| crystal | space group | case | theory | remark | total spin magnetic moment of the cell [Bohr magnetons] |
|---|---|---|---|---|---|
| Al1 Co2 Fe1 | Fm$\bar{3}$m, #225 | Pb at the Co position, 1 in 16 | DFT-HSE06 | doubtful | 45 |